DFT results

* non-crystalline InGaZnO4 formed by cooling at 3 kelvin per picosecond, O atom (neighbours Ga at 1.87 Å (which has 4 O), Ga at 1.95 Å (6 O), In at 2.07 Å (5 O)), defect-free, quenched sample 5, 1 eV broadening, energy scale calibrated to ZnO's measured peak: r2SCAN with half a core hole (remark: such values missed their lab check; a learned potential made the glass) E_peak (O K-edge XAS, peak 5 of 5) 546.7 eV
* amorphous In-Zn oxide (In:Zn = 1:2), O atom (neighbours Zn at 1.93 Å (which has 4 O), Zn at 1.93 Å (4 O), Zn at 1.94 Å (4 O), In at 2.22 Å (6 O)), defect-free, quenched sample 3, 1 eV broadening, energy scale calibrated to ZnO's measured peak: LAK with a full core hole on r2SCAN geometries (remark: such values missed their lab check; a learned potential made the glass) E_peak (O K-edge XAS, peak 5 of 5) 544.0 eV
* amorphous Ga-Zn oxide (Ga:Zn = 1:2), O atom (neighbours Zn at 1.86 Å (which has 4 O), Zn at 1.88 Å (4 O), Zn at 1.91 Å (4 O)), defect-free, quenched sample 5, 1 eV broadening, energy scale calibrated to ZnO's measured peak: r2SCAN with a full core hole (remark: such values missed their lab check; a learned potential made the glass) E_peak (O K-edge XAS, peak 5 of 5) 546.5 eV